First-principles data

crystal & symmetry & system & theory & remark & distance from the Cl atom to its nearest neighbour, Be (charge +1) [Å] & distance from the Cl atom to its nearest neighbour, Be (charge -1) [Å] \\
\hline
wurtzite beryllia & P6$_3$mc, no. 186 & Cl$_{i}$ & DD-RSH-CAM & the guest may have taken a host atom's site & 1.97 & 1.90 \\